Within r²SCAN+rVV10, Pt(111) deposited on BaTiF6(11-20) is found to have a shortest distance across of 2.56 Å and an interface dipole of 0.374 eV.
Within r²SCAN+rVV10, hexagonal Co(10-11) deposited on BeSiN2(010) is found to have a shortest distance across of 2.00 Å and an interface dipole of -0.0773 eV.